Calculations on 2H-GaSb with PET-OMAD-S (machine-learned potential) yield a shear modulus (Hill average) of 26.40 GPa, a Young's modulus (Hill average) of 66.86 GPa, an energy relative to the zinc blende structure of 3.90 meV/atom, a Poisson's ratio (Hill average) of 0.266, a Vickers hardness (empirical estimate) of 3.986 GPa and a longitudinal speed of sound in a polycrystal of 3.854 km/s. In the lab, GaSb (F-43m) shows a shear modulus of 34 GPa (polycrystal, 298 K), a Young's modulus of 85 GPa (polycrystal, 298 K), a microindentation hardness of 4.48 GPa and a longitudinal speed of sound of 4.26 km/s (298 K). In the lab, GaSb (sphalerite, F-43m) shows a Poisson's ratio of 0.3.

With SevenNet-l3i5 (machine-learned potential), we obtain for Tl2SnPbBr6 (thallium tin lead bromide) [R3, #146] a shear modulus (Hill average) of 3.84 GPa, a Young's modulus (Hill average) of 10.12 GPa, an elastic constant C11 of 12.49 GPa, an elastic constant C12 of 6.54 GPa, an elastic constant C13 of 7.79 GPa and an elastic constant C33 of 14.23 GPa.

With DFT-PBEsol, we obtain for RbAsCl3F [P1, #1] a shear modulus (Hill average) of 2.27 GPa, a Young's modulus (Hill average) of 6.29 GPa, a Poisson's ratio (Hill average) of 0.384, a longitudinal speed of sound in a polycrystal of 2.121 km/s and a transverse speed of sound in a polycrystal of 0.921 km/s.

With DFT-PBEsol, we obtain for BaGeF6 [Fm-3m] a shear modulus (Hill average) of 16.23 GPa, a Young's modulus (Hill average) of 43.59 GPa, an elastic constant C11 of 117.0 GPa, an elastic constant C12 of 11.03 GPa and an elastic constant C44 of 5.20 GPa.

With DFT (r2SCAN), we obtain for AgBiF4 (silver bismuth fluoride) [P4/mmm, #123] a shear modulus (Hill average) of 26.51 GPa, a Young's modulus (Hill average) of 71.83 GPa, an elastic constant C11 of 143.3 GPa, an elastic constant C12 of 70.39 GPa and an elastic constant C13 of 55.28 GPa.

Calculations on IrSbAs [P2_1/c, #14] with DFT-PBEsol yield a shear modulus (Hill average) of 92.34 GPa, a Young's modulus (Hill average) of 230.6 GPa, a Poisson's ratio (Hill average) of 0.249, a longitudinal speed of sound in a polycrystal of 5.019 km/s and a transverse speed of sound in a polycrystal of 2.903 km/s.

With MACE-MPA-0 (machine-learned potential), we obtain for Ba4NaCuO6 (barium sodium copper oxide) [C2/m, #12] a shear modulus (Hill average) of 31.78 GPa, a Young's modulus (Hill average) of 82.40 GPa, a highest zone-centre vibration of the computed cell of 536.6 cm⁻¹, a Poisson's ratio (Hill average) of 0.296, a longitudinal speed of sound in a polycrystal of 4.457 km/s and a transverse speed of sound in a polycrystal of 2.397 km/s.

With PET-OMAD-S (machine-learned potential), we obtain for CaZnAgGa [F-43m] a shear modulus (Hill average) of 5.11 GPa, a Young's modulus (Hill average) of 14.90 GPa, an elastic constant C11 of 64.90 GPa, an elastic constant C12 of 54.00 GPa, an elastic constant C44 of 4.90 GPa and a Poisson's ratio (Hill average) of 0.457.